Computed values

| Formula | System | Method | Remark | Result |
|---|---|---|---|---|
| cubic AlAs | Ir-for-Al substitution | DFT-r2SCAN | this charge state isn't settled | distance from the Ir atom to its nearest neighbour, As (charge 0) 2.40 Å; displacement of the Ir atom from the lattice site (charge 0) 0.20 Å; distance from the Ir atom to its nearest neighbour, As (charge -1) 2.45 Å; displacement of the Ir atom from the lattice site (charge -1) 0.02 Å |
| thermal ALD of MoSi2 on the Si-terminated (112) face of MoSi2 in its tetragonal structure (MoI4 pulse then SiH3Cl pulse) | doses: 10 Pa for 2 s then 100 Pa for 10 s, with 5 s purges | a mean-field microkinetic model on RPBE//rev-vdW-DF2 (worse than guessing on published processes) | this model missed its lab check; growth from the precursor alone may be false; some by-products' volatility is assumed; unlimited, CVD-like growth from an endless supply of gas, off the film's composition | net Mo growth per cycle (400 °C) 2.5 atoms/nm²; net Si growth per cycle (400 °C) 0.015 atoms/nm² |